Al2Ta (Pnma)
functional: LAK
density of states within about 0.4 eV of the Fermi level: 0.350 states/eV per atom